Within revPBE+D3(BJ), Ga3AlN2P2 (space group Cmm2) is found to have a theoretical electronic band gap of 0.00 eV. Within r2SCAN, InAl₃As₄(010) surface (space group Cm) (film thickness 4.1 Å) (remark: doubtful: it includes the strain energy of another functional's geometry) is found to have a surface energy σ of 0.59 J/m^2.